Calculated properties

compound & space group & case & theory & remark & result \\
\hline
SnBr4 (solid) & - & P21/c phase, molecular solid, 4 formula units in each primitive cell & r2SCAN+rVV10//rev-vdW-DF2 & the same calculation in rev-vdW-DF2 missed its lab check on differences between like compounds & E_sub (no ZPE or thermal corrections) 65.3 kJ mol⁻¹; Δ_subH at 298 K 60.3 kJ mol⁻¹ \\
Hf in place of one Rh atom 3.3 Å below the Si-terminated MnP-type RhSi(011) surface & - & axes b < a < c & rev-vdW-DF2 & - & h_Hf above the clean-surface top atomic plane -3.07 angstrom; off-site displacement of Hf 0.30 angstrom; nearest Hf–Si separation 2.65 angstrom; nearest Hf–Rh separation 2.69 angstrom; Hf Bader charge 1.48 e; Δr_max (host atoms) 0.40 angstrom \\
Si-N bond-breaking reaction in wet etching of silicon nitride by aqueous F⁻ (cluster model Si(NH2)3-NHSi(OH)3) & - & 3 added explicit waters, c(etchant) = 1 mol/L, along the associative path & LC-ωPBE-D3(BJ)/SMD//B3LYP-D4 & this method missed its lab check; the change with temperature is unreliable; ωB97M-V's Si-N barriers are far below those from measured etch rates & decadic logarithm of the Eyring–Polanyi rate per bond in s⁻¹ at 80 °C with etchant at 1 mol dm⁻³ 2.6 \\
Au3Zn (R2) & - & crystal structure from r²SCAN, lattice constants ordered c < b < a & r2SCAN meta-GGA & - & mean Fermi velocity v_F 9.71 ×10⁵ m/s \\
Si & - & substitutional Al atom neighboring a lattice vacancy, charge -1, spin 1, about D3d symmetry, nucleus: Al with 6 Si at 2.74 to 2.76 Å, part of the defect, 2.74 Å from the atom with the most spin & PBEsol on HSE06 geometries & the ground state is unsure & ²⁷Al nuclear quadrupole coupling constant (NQCC) 1.89 MHz; site spin magnetisation (Voronoi-cell integration) 0.059 electrons \\
low-density amorphous InGaZnO4 (5.24 g/cm³) & - & H atom (neighbours Ga at 1.65 Å (which has 3 O), Ga at 1.84 Å (3 O); nearest O at 2.72 and 2.81 Å) at an O vacancy holding one H (charge +1; as H on metal; the missing O was bonded to 2 Ga and 1 Zn; nearest metals Ga at 1.7 Å, Ga at 1.8 Å, Zn at 3.4 Å, Ga at 3.9 Å and In at 3.9 Å) & HSE06 on r2SCAN geometries & such values missed their lab check, which had only other elements; a learned potential made the glass & ²H C_Q 0.086 MHz; asymmetry η_Q of the quadrupole coupling tensor 0.09 \\
hydrogenated amorphous carbon (a-C:H, 36 at.% H, C96H54 cell) & - & one H2O molecule, energetically preferred site in one glass model, centered 2.59 Å from the nearest atom of the unperturbed network, closest approach H–H at 2.25 Å & rev-vdW-DF2 on r2SCAN+rVV10 geometries & not checked against measurements; the glass is a bond-switching model; for the intact gas, which may also react with the glass & incorporation energy relative to the isolated gas species (negative if bound) -0.51 eV \\
TiSi2 & #70 & Ti self-interstitial, Ti–Si split dumbbell centred on a Si lattice site, lowest-energy orientation found, with a the shortest and c the longest lattice parameter & RPBE + dilute-defect thermodynamics & not checked against measurements & apparent activation energy of defect formation at 300 °C in the perfectly stoichiometric compound 3.80 eV; apparent activation energy of defect formation at 300 °C for a 0.2 at.% Si excess 5.67 eV; apparent activation energy of defect formation at 300 °C for a 0.2 at.% Ti excess 2.26 eV \\
Cl at the coincidence interface between Cu(111) and bilayer graphene & - & substituting on the most open Cu site, one solute atom per 0.66 nm², matched at 12:13 surface cells, rotated by 16.1°, graphene strained by -1.5% and -1.5% & r2SCAN+rVV10 & not checked against measurements; an idealized interface, with no sites tried inside the graphene & solute binding energy relative to a substitutional site in bulk Cu, negative if bound -2.35 eV \\
amorphous WO3 slab with a surface OH density of 4.1 per nm², modeling the native oxide on tungsten & - & (1,3-cyclohexadiene)(p-cymene)ruthenium adsorbed, 1.46 nm² surface unit cell & transition-state theory on optB88-vdW//r2SCAN+rVV10 & not checked against measurements; an electron probably moves on adsorption; one patch of a glass that a learned potential made; the adsorbed molecule is an ion & Arrhenius E_des for intact molecular desorption at 250 °C 1.34 eV; log10 k_des (k_des in s⁻¹) for desorption of the intact molecule at 150 °C 2.6; log10 k_des (k_des in s⁻¹) for desorption of the intact molecule at 250 °C 5.7; log10 k_des (k_des in s⁻¹) for desorption of the intact molecule at 350 °C 7.7; log10 k_des (k_des in s⁻¹) for desorption of the intact molecule at 450 °C 9.2 \\
wurtzite-type GaN with strontium substituted on 12.5% and tin on 12.5% of the cation sites & - & fully relaxed, single Ga36Sr6Sn6N48 SQS & r2SCAN meta-GGA & not checked against measurements; the gap is narrow, which makes responses unsure & ε_11^S (static, ⊥ c) 11.54; static relative permittivity ε_r along c at constant strain 12.56 \\
single WS2 sheet on a polar monolayer Ga2S3 substrate of the α-In2Se3 structure type & - & commensurate 2×2/√3×√3 heterobilayer, twist angle 30°, strain applied to the polar layer, whose dipole points at WS2 on its 4-fold coordinated face & r2SCAN+rVV10 & not checked against measurements & valence-band offset ΔE_v (WS2 minus polar layer) -0.092 eV; E_VBM(WS2) − E_vac(below the polar layer) -7.366 eV; ΔE_C (WS2 − polar layer) -0.286 eV; energy of the WS2 conduction band bottom minus the vacuum energy under the polar layer -5.463 eV \\